| Compound | System | Functional | Remark | Average O 1s XPS binding-energy shift (initial-state approximation, referenced to the same atoms without the defect) [eV] |
|---|---|---|---|---|
| InGaZnO4 in the amorphous state | 12 non-hydroxyl O atoms (those within 4 Å of the defect) at interstitial H (charge -1; as a hydroxyl; nearest metals Ga at 2.5 Å, Ga at 2.5 Å, Ga at 2.8 Å, Ga at 2.9 Å and In at 3.0 Å) | r2SCAN meta-GGA | not checked against measurements; a learned potential made the glass; metals trap two of the electrons, and in HSE06 such forms are almost never as stable as charge +1; includes a lasting rearrangement of the glass; without the cell's charged background, about 0.2 eV higher per unit of positive charge | -0.20 |